First-principles data

At the r²SCAN level, Sc2VNi9 [P4/mmm] shows a unit-cell edge length a of 3.615 Å and a lattice parameter c of 10.87 Å.